Simulation summary

When a Pt_C center in 3C-SiC (defects of charge +2 at 1 × 10²⁰ cm⁻³, no scattering by free electrons or holes) is calculated with r²SCAN + T-matrix and Boltzmann transport (remark: this method missed its lab check on dopants that give free carriers), the avg. phonon-defect scattering rate (ΔM only, f = 2 THz) is 4.7 ns⁻¹, the avg. phonon-defect scattering rate (ΔM only, f = 3 THz) is 65 ns⁻¹, the avg. phonon-defect scattering rate (ΔM only, f = 4 THz) is 860 ns⁻¹, the avg. phonon-defect scattering rate (ΔM only, f = 6 THz) is 130 ns⁻¹, the avg. phonon-defect scattering rate (ΔM only, f = 8 THz) is 65 ns⁻¹ and the avg. phonon-defect scattering rate (ΔM only, f = 12 THz) is 79 ns⁻¹.
When an O_N center in AlN (1×10²⁰ cm⁻³ defects in the -1 charge state, O displaced from the lattice site on relaxation, without phonon–carrier scattering) is calculated with HSE06 (partly with r²SCAN force constants) + T-matrix and Boltzmann transport (remark: the same calculation in r2SCAN missed its lab check on dopants that give free carriers), the avg. phonon-defect scattering rate (ΔM only, f = 2 THz) is 0.00062 ns⁻¹, the avg. phonon-defect scattering rate (ΔM only, f = 3 THz) is 0.0031 ns⁻¹, the avg. phonon-defect scattering rate (ΔM only, f = 4 THz) is 0.010 ns⁻¹, the avg. phonon-defect scattering rate (ΔM only, f = 6 THz) is 0.059 ns⁻¹, the avg. phonon-defect scattering rate (ΔM only, f = 8 THz) is 0.27 ns⁻¹ and the avg. phonon-defect scattering rate (ΔM only, f = 12 THz) is 0.16 ns⁻¹.
We ran PBEsol (partly with r²SCAN force constants) + T-matrix and Boltzmann transport on Be on Ga's site in β-Ga2O3 [C2/m] (tetrahedral Ga site, charge -1, no free-carrier scattering, 1e20 defects/cm³) (remark: the same calculation in r2SCAN missed its lab check on dopants that give free carriers; the change in the bonds probably reaches beyond the atoms calculated; the longest shear waves are probably too slow) and found that its avg. phonon-defect scattering rate (ΔM only, f = 1 THz) is 0.065 ns⁻¹.
We ran HSE06 (partly with r²SCAN force constants) + T-matrix and Boltzmann transport on a Fe_C center in C [Fd-3m, no. 227] (neutral defects at 1e20 cm⁻³) (remark: the same calculation in r2SCAN missed its lab check; from a small supercell, whose images affect the defect strongly) and found that its avg. phonon-defect scattering rate (ΔM only, f = 4 THz) is 0.67 ns⁻¹, its avg. phonon-defect scattering rate (ΔM only, f = 6 THz) is 4.9 ns⁻¹, its avg. phonon-defect scattering rate (ΔM only, f = 8 THz) is 30 ns⁻¹, its avg. phonon-defect scattering rate (ΔM only, f = 12 THz) is 380 ns⁻¹, its avg. phonon-defect scattering rate (ΔM only, f = 16 THz) is 95 ns⁻¹ and its avg. phonon-defect scattering rate (ΔM only, f = 24 THz) is 73 ns⁻¹.
When a Si_Ga center in GaInZnO4 [R3m, no. 160] (ordered approximant, net defect charge +1 e, 1×10²⁶ defects/m³, e-ph scattering omitted) is calculated with r²SCAN + T-matrix and Boltzmann transport (remark: this method missed its lab check on dopants that give free carriers; the real, disordered material conducts heat much less well), the avg. phonon-defect scattering rate (ΔM only, f = 0.5 THz) is 0.0020 ns⁻¹, the avg. phonon-defect scattering rate (ΔM only, f = 1 THz) is 0.030 ns⁻¹, the avg. phonon-defect scattering rate (ΔM only, f = 1.5 THz) is 0.15 ns⁻¹, the avg. phonon-defect scattering rate (ΔM only, f = 2 THz) is 0.43 ns⁻¹, the avg. phonon-defect scattering rate (ΔM only, f = 3 THz) is 0.78 ns⁻¹ and the avg. phonon-defect scattering rate (ΔM only, f = 4 THz) is 2.7 ns⁻¹.
We ran PBEsol (partly with r²SCAN force constants) + T-matrix and Boltzmann transport on P on B's site in BN [F-43m] (charge +1, 1 unpaired electron, no free-carrier scattering, 1e20 defects/cm³) (remark: the same calculation in r2SCAN missed its lab check on dopants that give free carriers; leaves out scattering by the defect's spin or reorientation) and found that its avg. phonon-defect scattering rate (ΔM only, f = 3 THz) is 0.065 ns⁻¹, its avg. phonon-defect scattering rate (ΔM only, f = 4 THz) is 0.23 ns⁻¹, its avg. phonon-defect scattering rate (ΔM only, f = 6 THz) is 1.5 ns⁻¹, its avg. phonon-defect scattering rate (ΔM only, f = 8 THz) is 7.4 ns⁻¹, its avg. phonon-defect scattering rate (ΔM only, f = 12 THz) is 120 ns⁻¹ and its avg. phonon-defect scattering rate (ΔM only, f = 16 THz) is 79 ns⁻¹.
When a Sb_Al center in alpha-Al2O3 (neutral defects at 1e20 cm⁻³) is calculated with HSE06 (partly with r²SCAN force constants) + T-matrix and Boltzmann transport (remark: the same calculation in r2SCAN missed its lab check), the avg. phonon-defect scattering rate (ΔM only, f = 2 THz) is 1.3 ns⁻¹, the avg. phonon-defect scattering rate (ΔM only, f = 3 THz) is 12 ns⁻¹, the avg. phonon-defect scattering rate (ΔM only, f = 4 THz) is 110 ns⁻¹, the avg. phonon-defect scattering rate (ΔM only, f = 6 THz) is 140 ns⁻¹, the avg. phonon-defect scattering rate (ΔM only, f = 8 THz) is 75 ns⁻¹ and the avg. phonon-defect scattering rate (ΔM only, f = 12 THz) is 41 ns⁻¹.